DFT results

When SrCaO2 (space group R-3m) (temperature: 300, grain: 20) is calculated with Boltzmann equation in PET-MAD, on a structure that the potential relaxed and DFT didn't, the wave-like tunneling fraction of κL at 300 K from the Boltzmann transport equation with a machine learning potential is 2.78 %, the τ_4ph⁻¹/τ_tot⁻¹ for heat-carrying phonons at T = 300 K (machine-learned potential, Boltzmann equation) is 7.8 %, the κ-weighted median phonon MFP (MLIP, BTE, 300 K) is 26.9 nm, the a-axis lattice thermal conductivity at 300 K (BTE, machine-learned potential) is 8.32 W m-1 K-1, the κL along b at 300 K (BTE, MLIP) is 8.32 W m-1 K-1 and the κL,c(300 K) from MLIP + phonon BTE is 7.79 W m-1 K-1. When LaDyZn2Ga2 (space group P3m1) is calculated with DFT-PBEsol, the shear modulus is 55 GPa and the Young's modulus E is 134 GPa. When CaMnB4 (space group Pbam) is calculated with DFT-r2SCAN, the site magnetic moment (max.) is 2.09 μ_B, the magnetisation μ0M is 0.00 T, the magnitude of the spin polarization at the Fermi level is 0.00 % and the energy advantage of parallel spin alignment over the best alternative arrangement is -109 meV per magnetic atom. We ran DFT-r2SCAN on Y4CoN5 (space group Immm) and found that its site magnetic moment (max.) is 1.21 μ_B, its magnetisation μ0M is 0.00 T, its magnitude of the spin polarization at the Fermi level is 0.00 % and its energy advantage of parallel spin alignment over the best alternative arrangement is -112 meV per magnetic atom.